DFT results

compound  case  functional  remark  ²H C_Q [MHz]  quadrupole asymmetry parameter η
amorphous InGaZnO$_4$  H atom (neighbours Zn at 1.80 Å (which has 4 O), Zn at 1.88 Å (3 O), In at 2.06 Å (4 O); nearest O at 2.61 and 2.76 Å) at an O vacancy holding one H (charge +1; as H on metal; the missing O was bonded to 1 In and 3 Zn; nearest metals Zn at 1.9 Å, Zn at 2.0 Å, In at 2.0 Å, Zn at 2.8 Å and Zn at 3.3 Å)  LAK on r²SCAN geometries  such values missed their lab check, which had only other elements; a learned potential made the glass; includes a lasting rearrangement of the glass  -0.036  0.31
amorphous In-Ga-Zn oxide (In:Ga:Zn = 1:3:6)  H atom (of a hydroxyl; nearest O at 1.002 and 1.73 Å; its O has Zn at 2.03 Å (which has 4 O), Zn at 2.11 Å (5 O), In at 2.28 Å (5 O)) at interstitial H (charge +1; as a hydroxyl; nearest metals Zn at 2.4 Å, Zn at 2.5 Å, Zn at 2.7 Å, Ga at 2.9 Å and In at 2.9 Å)  LAK on r²SCAN geometries  such values missed their lab check, which had only other elements; a learned potential made the glass  0.191  0.05